hcp hafnium metal, r2SCAN structure
functional: PBEsol
mean Fermi velocity vF: 4.84 ×10⁵ m/s

unsupported (110) thin film of fluorite-structured CeO2 (Fm-3m) with 8 cation layers, with 6 H2O taken up on each face per 42 Å² cell
functional: r2SCAN+rVV10
remark: this method missed its lab check
surface energy per unit area (mean of both faces, relative to the crystal and free H2O at 0 K): -0.81 J m-2
binding energy per adsorbed H2O relative to the pristine film (negative for favorable binding): -0.975 eV

wurtzite-type AlN with calcium substituted on 16.7% and titanium on 16.7% of the cation sites, (0001) film at +1% biaxial strain, one quasi-random Al32Ca8Ti8N48 cell, single domain
functional: r2SCAN
remark: not checked against measurements
stiffness coefficient C11: 277 GPa
stiffness coefficient C12: 123 GPa
stiffness coefficient C13: 108 GPa
stiffness coefficient C33: 224 GPa
stiffness coefficient C44: 90 GPa

CH2C(O)CHC(CH)O(ads) → CH2C(O)CHC(C)O(ads) + H(ads) on the Ru(10-11) surface
functional: r2SCAN+rVV10//rev-vdW-DF2
remark: not checked against measurements
reaction energy relative to isolated adsorbed species, without coadsorbate interactions: -0.53 eV

Fe_4/TiN(111)-Ti (clean surface, Ti-terminated), lowest form found, unreacted with the surface
functional: PBEsol
remark: the same calculation in r2SCAN+rVV10 missed its lab check; the slab's magnetism may be an artefact; its magnetic state differs between methods
energy gain per atom on clustering of isolated adatoms (positive if clustering is favourable): 0.35 eV
adatom detachment energy (one atom, final state an isolated adatom): 0.51 eV
formation energy per atom relative to the bulk metal: 0.62 eV
average energy per atom needed to remove all atoms of the cluster from the surface to vacuum as free atoms: 5.04 eV
ΔE of fission into supported clusters of size 2 and 2: 0.67 eV

baddeleyite-type hafnium(IV) oxide, substitutional C on the O site neighboring substitutional N on the O site, charge 0, spin 1/2, on the O site with 4 Hf at a mean 2.20 Å and the O site with 3 Hf at a mean 2.08 Å, about C1 symmetry, nucleus: Hf with 6 O at 2.05 to 2.25 Å and 1 N at 2.55 Å, 3.87 Å from the atom with the most spin
functional: PBEsol on HSE06 geometries
remark: this charge is never the stable one
N↑ − N↓ in the atom's Voronoi cell: 0.019 electrons

the reaction Rh(CH2CHCH2)(CO)2* → Rh(CO)2* + CH2CHCH2* on Rh(111)
functional: r2SCAN+rVV10//rev-vdW-DF2
remark: this method puts whole depositions too far uphill; the slab's lower magnetic state isn't used
reaction energy relative to isolated adsorbed species, without coadsorbate interactions: -0.30 eV

step from cyclo[CCCH2CH2CCHCH2CH2]* and O* (initial state) to cyclo[CCCH2CH2CHCCH2CH]* and OH* (final state) on the Ir(211) facet
functional: r2SCAN+rVV10//rev-vdW-DF2
remark: the same calculation in rev-vdW-DF2 missed its lab check; the barrier may be too low, as DFT didn't follow the whole path
E_act vs. separately adsorbed reactants: 2.24 eV

metallic silver (Ag), substitutional Cr atom
functional: r2SCAN
solute local moment: 4.0 μ_B
change in total magnetic moment due to the defect: 4.4 μ_B

gas-phase formation of AlH(SiHCl2)(CH3) and CH4 from AlH(CH3)2 and SiH2Cl2 by silylation
functional: ωB97X-D3(BJ)
r(Al–C) of the reacting bond in the first reactant: 1.95 Å
MBO(Al–C) for the reacting bond in the first reactant: 1.06
Hirshfeld partial charge on the Al atom of the first reactant: 0.55 e
second reactant's reacting H–Si bond length: 1.47 Å
H-Si Mayer BO (reacting bond, reactant 2): 0.94

the reaction CH3N* → CH2N* + H* on Si-terminated C54-TiSi2(111)
functional: optB88-vdW//rev-vdW-DF2
remark: not checked against measurements
reaction energy relative to isolated adsorbed species, without coadsorbate interactions: 0.66 eV

isolated neutral Os–Pb atom pair, lowest electronic state found, relative to the separate atoms
functional: scalar-relativistic r2SCAN
remark: not checked against measurements
interatomic potential at 0.45 Å: 8144.5 eV
interatomic potential at 0.5 Å: 5649.2 eV
interatomic potential at 0.6 Å: 2935.2 eV
interatomic potential at 0.7 Å: 1643.0 eV
interatomic potential at 0.8 Å: 960.4 eV
interatomic potential at 0.9 Å: 581.4 eV

gaseous Ti(SH), name: (sulfanyl)titanium
functional: ωB97X-D3(BJ)
interatomic distance d(Ti-S): 2.340 Å

gas-phase reaction AsH2(iBu) → AsH2 + iBu
functional: ωB97M(2)//PBE0-D3(BJ)
bond dissociation enthalpy, ΔH_298: 263.1 kJ mol⁻¹

w-GaN:Gd with Gd at 33.3% of cation sites, (0001) film at +1% biaxial strain, one quasi-random Ga32Gd16N48 cell, single domain
functional: r2SCAN+rVV10
remark: not checked against measurements
stiffness coefficient C11: 220 GPa
stiffness coefficient C12: 118 GPa
stiffness coefficient C13: 111 GPa
stiffness coefficient C33: 216 GPa
stiffness coefficient C44: 62 GPa

silanol-terminated SiO2 (α-cristobalite, (101) face) with 4.9 single ≡Si–OH sites per nm², surface O atom (bonded to H and Si, and to Hf of the adsorbate; level with the adsorbate-free surface's top heavy atom) beside the adsorbed product of the step Hf-O-H* + Hf(NMe2)4 → Hf-O-Hf(NMe2)3* + HNMe2 (earlier: HfCl4 binds at O-H and loses Cl as HCl, then H2O replaces the grafted group's Cl with OH, releasing HCl (three times)), coverage 0.61 per nm²
functional: PBEsol ΔSCF on r2SCAN+rVV10 geometries
remark: its lab check passed, but had no case like this; the product may have lower forms
O 1s XPS peak position on a binding-energy scale zeroed at the adsorbate-free surface's vacuum level and calibrated with one measured line: 539.33 eV
O 1s BE shift from the substrate signal: 1.39 eV

a-Si3N4 with 4.3 NH2/nm² and 4.3 NH/nm², reaction N-H* + MoCl5 → N-MoCl4* + HCl at a full inhibitor layer of butanoic acid (bound by nPrCOOH + NH2* → C4H7O2* + NH3; 4.3 per nm²), 1.16 nm² cell, gas at 10 Pa
functional: transition-state theory on HSE06-D3(BJ)//r2SCAN+rVV10
remark: not checked against measurements; from a constrained structure, not a true saddle; its edge-sharing tetrahedra may be unusually reactive; its electronic state is in doubt; one patch of a glass that a learned potential made; the separated products may be too high; the slab has a lower form; with estimated vibrations
log10 of the net rate per site in s⁻¹ at 250 °C, ignoring competing reactions: -12.8
log10 of the net rate per site in s⁻¹ at 400 °C, ignoring competing reactions: -10.4
log10 of the net rate per site in s⁻¹ at 550 °C, ignoring competing reactions: -8.9

an O vacancy near the interface of amorphous Al2O3 on amorphous InGaZnO4, 6.4 Å into the amorphous InGaZnO4 from interface 1, total charge 0, reaction: the O vacancy + H2 → 2 H on its cations
functional: RPBE
remark: one path at one site in one model; an end point may not be fully relaxed; more than one step, with one saddle converged; the path dips below its end; not checked against measurements
reverse reaction barrier: 0.55 eV

elementary step *SiH2F → *SiHF + *H on tetragonal-phase MoSi2(110) with mixed Mo/Si termination
functional: rev-vdW-DF2
d(Si–H) at the transition state for the bond being cleaved: 2.69 Å
abs(ν_imag) at the TS, rigid slab: 63 cm⁻¹
net charge on the adsorbate at the saddle point (Bader partitioning): -0.45 e
ZPE correction to the forward barrier: -0.07 eV

gas-phase dissociative electron attachment e⁻ + GaH3(NCMe) → GaH2(NCMe) + H⁻, NCMe: acetonitrile
functional: r2SCAN-D4//ωB97X-D3(BJ)
remark: not checked against measurements
thermodynamic threshold energy at 0 K: 2.67 eV

Pt2CdZn (P4/mmm), averaged over orientations, single crystal with fully diffuse surfaces
functional: r2SCAN + spin-orbit coupling + a Boltzmann size-effect model
remark: not checked against measurements; its bulk resistivity comes from a calculation that missed its lab check
line resistivity at 295 K (5 nm CD, aspect ratio 1): 27.3 micro-ohm cm
line resistivity at 295 K (10 nm CD, aspect ratio 1): 15.8 micro-ohm cm
line resistivity at 295 K (20 nm CD, aspect ratio 1): 9.88 micro-ohm cm
line resistivity at 295 K (50 nm CD, aspect ratio 1): 6.25 micro-ohm cm

amorphous Al2O3 with 7.2 OH per nm², reaction [CH3S]* + MoO2Cl2 → Cl* + [CH3S]MoO2Cl at a full inhibitor layer of methanethiol (bound by MeSH + OH* → CH3S* + H2O; 4.5 per nm²), less one molecule per cell,, 1.11 nm² cell, gas at 10 Pa
functional: transition-state theory on optB88-vdW//r2SCAN+rVV10
remark: not checked against measurements; one patch of a glass that a learned potential made; the slab has a lower form; with estimated vibrations
log10 of the net rate per site in s⁻¹ at 250 °C, ignoring competing reactions: 1.6
log10 of the net rate per site in s⁻¹ at 400 °C, ignoring competing reactions: 0.9
log10 of the net rate per site in s⁻¹ at 550 °C, ignoring competing reactions: 0.5

addition reaction MoOCl3 + HCl → Mo(OH)Cl4 in the gas phase
functional: transition-state theory with Eckart tunneling on ωB97M-V//ωB97X-D3(BJ)
remark: not checked against measurements; may be far slower at low pressure
log10 of the high-pressure-limit rate constant (cm³ molecule⁻¹ s⁻¹) at 100 °C: -21.8
log10 of the high-pressure-limit rate constant (cm³ molecule⁻¹ s⁻¹) at 200 °C: -20.2
log10 of the high-pressure-limit rate constant (cm³ molecule⁻¹ s⁻¹) at 300 °C: -19.0
log10 of the high-pressure-limit rate constant (cm³ molecule⁻¹ s⁻¹) at 400 °C: -18.2

fluorine-passivated wurtzite ZnO(10-10) with 11.9 fluorine atoms per nm², ligand transfer F* + NbCl5 → Cl* + NbFCl4, which hands Cl to a top Zn atom (originally bonded to 4 F and 1 O), 1.34 nm² cell
functional: HSE06-D3(BJ)//r2SCAN+rVV10
remark: not checked against measurements; the surface is metastable, as it has a lower form
energy of the separated products relative to the separated reactants: -0.78 eV
reaction energy with products still adsorbed, relative to the separated reactants: -1.86 eV
energy to desorb the gaseous product: 1.08 eV

amorphous InGaZnO4, In atom (bonded to 5 O; 2.06 Å from the defect) at an O vacancy (charge +2; the missing O was bonded to 1 In, 1 Ga and 1 Zn; nearest metals In at 2.1 Å, Ga at 2.3 Å, Zn at 2.4 Å, In at 3.0 Å and In at 3.4 Å)
functional: HSE06 on r2SCAN geometries
remark: such values missed their lab check, which had only other elements; a learned potential made the glass
¹¹⁵In quadrupolar coupling constant C_Q: -79 MHz

single Nb atom on free-standing ML 1H-MoSe2 with a pair of nearest-neighbour vacant Se columns, where it lands
functional: r2SCAN+rVV10
remark: this method missed its lab check
absolute out-of-plane displacement from the sheet mid-plane: 1.76 Å

MoCp(NO) adsorbed on Mo(110)
functional: rev-vdW-DF2
shortest Mo_ads–Mo_surf distance: 2.54 Å
shortest adsorbate-to-substrate C–Mo bond distance: 2.67 Å
shortest adsorbate-to-substrate N–Mo bond distance: 2.02 Å
shortest adsorbate-to-substrate O–Mo bond distance: 2.09 Å
r_max(Mo–C), adsorbate-internal bonds: 2.38 Å
maximum C-C bond length within the adsorbate: 1.44 Å

hydroxylated monoclinic ZrO2(-111), with 4.5 bridging OH per nm², carrying the product of O-H* + Ru(EtCp)2 → O-Ru(EtCp)* + EtCpH, reaction Ru(EtCp)* + H2 → RuH* + EtCpH, 1.33 nm² cell, gas at 10 Pa
functional: transition-state theory on optB88-vdW//r2SCAN+rVV10
remark: not checked against measurements; a lower path may exist; the precursor's own reaction is doubtful
Arrhenius activation energy at 250 °C, relative to the adsorbed state: 1.21 eV
log10 of the surface reaction rate constant relative to the adsorbed state, k in s⁻¹, T = 250 °C: 1.3
log10(k_rev/s⁻¹) at 250 °C: 2.5
log10 of the gross forward rate per site in s⁻¹ at 250 °C, not corrected for the reverse reaction: -8.7

hexagonal ZnO (P63mc) with Ti substituting for 6.25% of the Zn atoms (2.6×10²¹ cm⁻³), periodic array of neutral dopants, at the undoped r2SCAN lattice, no spin-orbit coupling
functional: r2SCAN
remark: the same calculation in HSE06 missed its lab check
conductivity effective mass along c (pristine host, rigid-band model, same electron density): 0.570 m_0
free-carrier optical mass for light polarized perpendicular to c (rigid-band host, equal electron concentration): 0.592 m_0

the gas-phase ion-pair formation e⁻ + CoCl(OH) → CoCl⁺ + OH⁻ + e⁻
functional: CCSD(T)//ωB97X-D3(BJ)
remark: not checked against measurements
thermodynamic threshold energy at 0 K: 11.18 eV

Sn–O bond cleavage in Sn(OH)3-OSn(OH)3 (a cluster model of SnO2) by HF in aqueous solution, 2 further explicit waters, etchant at 1 mol/L, an alternative to the lowest path found, a path on which the metal first binds the new group
functional: ωB97M-V/SMD//B3LYP-D4
remark: this method missed its lab check; the metal has fewer neighbors than in many solids, so may react far more easily than its film; the metal may hold too few waters; ωB97M-V's barriers on metals are below measured ones; forms with a further bridge, which can be much lower, were left out
Gibbs free energy of activation ΔG‡ at 25 °C for the greatest climb from the reactants or any previously reached minimum: 52.3 kJ mol⁻¹

H-terminated Si(111) with one H per top-layer Si atom, etch step (*Si)2SiBr2 + Br(g) → (*Si)SiBr3 + *Si• (Br• breaking the Si-Si back bond; once the site has reacted with 1 HBr), 1.15 nm² cell
functional: r2SCAN+rVV10
remark: this method missed its lab check on barriers; its electronic state is in doubt; semilocal DFT tends to lower or remove radicals' barriers; the path was followed in a higher electronic state; the saddle covers only a later part of the step; the saddle covers only part of the step
activation energy of the reverse reaction: 0.33 eV